Calculations on BaCuIn₄ [Pmma] with r2SCAN meta-GGA yield an ε_2 at 0.5 eV excluding the intraband (Drude) term of 61, an ε_2 at 0.75 eV excluding the intraband (Drude) term of 47, an ε_2 at 1 eV excluding the intraband (Drude) term of 48, an ε_2 at 1.25 eV excluding the intraband (Drude) term of 44, an ε_2 at 1.5 eV excluding the intraband (Drude) term of 33 and an ε_2 at 2 eV excluding the intraband (Drude) term of 31. Calculations on Cs₆ZnS₄ [P6₃mc] with r2SCAN+rVV10 yield a calculated minimum direct band gap of 1.96 eV. Calculations on TlAgCoBr4 [I-4] with r2SCAN+U+rVV10 shifted to the HSE06 gap yield a refractive index extrapolated to infinite wavelength of 1.97, an ion-clamped dielectric constant of 3.87, an index of refraction at 589 nm of 2.04, a double refraction at long wavelengths of 0.121, a birefringence at a wavelength of 589 nm of 0.141 and an Abbe no. of 19. With r2SCAN meta-GGA, we obtain for Ca₄RhAu₂ [R-3m] a maximum ρλ over the transport axes of 26.6 ×10⁻¹⁶ Ω m². Calculations on rock-salt silver monofluoride [Fm-3m] with r2SCAN meta-GGA yield a volume-specific absorption cross-section σ_abs/V of a small sphere in H₂O (400–700 nm) of 7.6 μm²/μm³ and a volume-specific absorption cross-section σ_abs/V of a small sphere in H₂O (700–1350 nm) of 0.69 μm²/μm³. Calculations on ordered Hf₀.₂Ti₀.₈Ir [P4/mmm] with r2SCAN meta-GGA yield a R(450 nm) of 54 %, a R(550 nm) of 56 %, a R(633 nm) of 53 % and a R(650 nm) of 52 %. With r2SCAN meta-GGA, we obtain for La₃Mg [I4/mmm] a R(450 nm) of 68 %, a R(550 nm) of 71 %, a R(633 nm) of 72 % and a R(650 nm) of 72 %. With r2SCAN meta-GGA, we obtain for Zr₄Fe₃Ru [P4/mmm] a Zr-4d N(E_F) per eV per Zr atom of 0.24, a Fe-3d N(E_F) per eV per Fe atom of 0.29 and a Ru-4d N(E_F) per eV per Ru atom of 0.13.